| Crystal | Symmetry | Case | Functional | Remark | Result |
|---|---|---|---|---|---|
| the gas-phase reaction AlBr2I → AlBrI + Br | - | - | ωB97M(2)//PBE0-D3(BJ) | not checked against measurements | enthalpy of reaction at 298 K 404.4 kJ/mol |
| pristine Cu(111) | - | Cl atom (bonded to B, and to Cu of the surface; one of 3 alike) of intact adsorbed BCl3, coverage 1.14 per nm² | RPBE ΔSCF on r²SCAN+rVV10 geometries | not checked against measurements | Cl 2p3/2 binding energy shift relative to Cl bonded to B in gas-phase BCl3 (work function of the adsorbate-free surface added) -2.99 eV |
| Pb6Rh3Ba | Cmcm, orthorhombic | r2SCAN structure, axes c < a < b | LAK + Boltzmann transport with a constant mean free path | not checked against measurements | orbital MR (B ⊥ I, Bλ = 100 T nm, three-axis average) 4.7 %; orbital MR (B ⊥ I, Bλ = 1000 T nm, three-axis average) 110 %; longitudinal orbital MR (three-axis average, field × mean free path = 100 T nm) 2.3 %; longitudinal orbital MR (three-axis average, field × mean free path = 1000 T nm) 25 % |
| coherently strained Ir on Co(0001) | - | 3 monolayers | r²SCAN+rVV10 | - | Φ 5.60 eV; nearest-neighbour distance between first-layer atoms and substrate Co atoms 2.61 Å; average Bader charge of the first-layer atoms -0.17 e; surface-layer spin moment per atom, magnitude, from Hirshfeld analysis 0.02 μB; εd − EF (top layer) -2.99 eV |